elemental chromium(111) in Im-3m, film thickness 8.9 Å
functional: DFT (PBEsol)
near-Fermi-level density of states (DOS, window half-width ≈ 0.2 eV): 0.904 states/eV per atom

tetragonal lead(II) titanate in P4mm, antimony substitutional on titanium, +2% (001) epitaxial strain, dopant fraction 1/8
functional: PBE+rVV10L
remark: doubtful
M_tot per cell: 0.111 μB
maximum site-projected spin moment: 0.033 μB

O4 Ta1 Ti1 in I4₁md, manganese substitutional on titanium, doped with 16.7% manganese
functional: HSE03
M_tot per cell: 8.999 μB
maximum site-projected spin moment: 4.138 μB

Al1 As3 Ga1 In1(010) in Imm2, film thickness 10.3 Å
functional: WC
VBM depth below vacuum: 4.93 eV

Ge1 Si1(11-20) in P3m1, hydrogen-terminated film, 3.9 Å thick
functional: DFT (PBEsol)
calculated band gap: 2.07 eV
measured: Si0.5Ge0.5 (alloy, amorphous): optical gap 1.43 eV (film, hydrogenated a-Si,Ge:H, about 50 at.% Ge, magnetron sputtered, Tauc plot)

GaInO3 in R3c, (11-20) surface, 7.9 Å film
functional: HSE06@PBE
calculated band gap: 2.83 eV
measured: bulk GaInO3 (β-Ga2O3 type, C2/m): band gap 3.3 eV (approximate)

bcc Fe in Im-3m, (111) surface, 4.0 Å film
functional: RPBE
work function Φ: 3.77 eV
measured: work function 4.81 eV (bcc, single crystal, (111) face, photoemission)

Ge1 Se2 Sn1 in P2₁/m, 2D sheet, 2-layer slab
functional: rev-vdW-DF2
electron affinity χ: 4.22 eV

c-boron monoarsenide(110), film thickness 10.1 Å
functional: DFT (PBEsol)
electron affinity χ: 4.85 eV

ZnAs in Pbca, (100) surface, 8.6 Å film
functional: SCAN
remark: doubtful: it includes the strain energy of another functional's geometry
surface energy γ: 0.58 J m-2

zinc-blende MgSe in F-43m, (110) surface, 6.3 Å film
functional: PW91
calculated direct band gap: 2.771 eV
measured: bulk MgSe (zincblende, F-43m): band gap 4.0 eV

Mo1 Ni4 V1 in C2/m
functional: DFT (r2SCAN)
remark: doubtful: it includes the strain energy of another functional's geometry
ΔH_f: -0.13 eV per atom